Simulation summary

Ti3Pt2NiSi3 (Imm2) by r2SCAN+rVV10 → theoretical widest gap near the Fermi level 0.962 eV, theoretical gap between filled and empty levels 0.962 eV